Simulation summary

Task: estimate the HSE06 ΔSCF on r²SCAN+rVV10 geometries result for a surface Al atom (bonded to 3 N, and to F of the adsorbate; 0.1 Å above the adsorbate-free surface's top heavy atom; one of 2 alike) beside intact adsorbed BF3 on bare AlN(10-10) (coverage 1.08 per nm²) (remark: its lab check passed, but had no case like this; its calibration, in a metal, may not carry over; at best metastable, as a reacted form is lower; a bond of the surface opens).
Answer: BE(Al 2p3/2) relative to E_vac of the surface prior to adsorption (single-line experimental calibration) 78.16 eV

Q: What does PBEsol ΔSCF on r²SCAN+rVV10 geometries give for an Al atom (bonded to 2 C and Cl, and to O of the surface) of intact adsorbed AlMe2Cl on clean anatase TiO2(101) (coverage 0.86 per nm²) (remark: its lab check passed, but had no case like this; its calibration, in a metal, may not carry over)?
A: The BE(Al 2p3/2) relative to E_vac of the surface prior to adsorption (single-line experimental calibration) is 78.23 eV.

Q: What does PBEsol ΔSCF on r²SCAN+rVV10 geometries give for a surface Al atom (bonded to 3 O, and to Br of the adsorbate; 0.1 Å below the adsorbate-free surface's top heavy atom) beside reacted HBr (split into Br (on Al) and H (on O)) on bare amorphous Al2O3 (coverage 0.90 per nm²) (remark: its lab check passed, but had no case like this; one small patch, and a learned potential made the glass; its calibration, in a metal, may not carry over; other products may be lower)?
A: The BE(Al 2p3/2) relative to E_vac of the surface prior to adsorption (single-line experimental calibration) is 79.71 eV.